m-HfO2 (001) slab in vacuum (P21/c, 6 cation layers), with 1 H2O taken up on each face per 26 Å² cell | one-shot HSE06 on r2SCAN+rVV10 orbitals and geometries (remark: not checked against measurements) | energy relative to the bulk monoclinic (P21/c) phase and free H2O at 0 K 126.9 meV per cation